DFT-r2SCAN predicts that CoGa₃(BO₃)₄ (R32, no. 155) has a modulus of elasticity in shear of 126 GPa and an elastic modulus (E) of 318 GPa.

DFT-r2SCAN gives the VIr₂N(0001) surface (R3m, no. 160) a surface energy σ of 1.9 J/m^2.

DFT-r2SCAN predicts that TlMgF3 (Fd-3m) has a cell volume per atom of 15 Å³/atom.

DFT-r2SCAN gives Ti₃N₄ (R3̄m, no. 166) a magnetization M of 0.0 Bohr magnetons per atom.

DFT-r2SCAN predicts that HfSi₂N₄ (R3̄m, no. 166) has a modulus of elasticity in shear of 84 GPa and an elastic modulus (E) of 197 GPa.

an optimally tuned hybrid (PBE-based, with a spin-orbit correction) gives ZnBeO2 (Pna21) a min. direct gap minus E_g (optimally tuned hybrid DFT) of 0.00 eV.

DFT-r2SCAN predicts that Ba₂La₇As₃Se₄S₂ (I4/mmm, no. 139) has a bulk modulus of 64 GPa.

DFT-r2SCAN predicts that Mn₂ZnC (P6₃/mmc, no. 194) has a modulus of elasticity in shear of 98 GPa and an elastic modulus (E) of 239 GPa.

DFT-r2SCAN predicts that Zr3ZnO (Cmcm) has a theoretical density of 6.96 g/cm3, a decomposition energy ΔE_d (compound minus competing phases) of -12 meV per atom, a cohesion energy of 5.61 eV atom⁻¹ and a total DOS at the Fermi energy of 0.63 per eV per atom.

DFT-PBEsol predicts that the CoNiGa₂Ge(022̄1) surface (P3m1, no. 156) (NM calculation) has a surface energy σ of 1.5 J/m^2.

DFT-r2SCAN gives K₈Zr₁₈N₂₇ (P3̄m1, no. 164) a cell volume per atom of 15 Å³/atom.

DFT-r2SCAN predicts that Ti₃CN (P3₁12, no. 151) has a cell volume per atom of 12 Å³/atom.